Computed values

[HISS] N_O substitutional defect near the Al2O3/Al0.25Ga0.75N(0001) interface, 4.7 Å into the amorphous Al2O3 from interface 1, the Ga face, (0001), of Al0.25Ga0.75N against Al2O3, at a site bonded to 3 Al (remark: one site in one model; shallow levels aren't counted; includes a wider rearrangement of the stack): stable charge state q at E_F = E_V (Al0.25Ga0.75N) = 2 e, stable charge q at the Al0.25Ga0.75N conduction-band edge Fermi level position = -1 e
[HSE06] N-on-O substitution near the SiO2/polar Al0.25Ga0.75N interfaces, 5.5 Å into the amorphous SiO2 from interface 2, the N face, (000-1), of Al0.25Ga0.75N against SiO2, at a site bonded to 2 Si (remark: one site in one model; shallow levels aren't counted; a more oxidized form may be more stable; its depth differs with its charge): stable charge state q at E_F = E_V (Al0.25Ga0.75N) = 3 e, stable charge q at the Al0.25Ga0.75N conduction-band edge Fermi level position = -1 e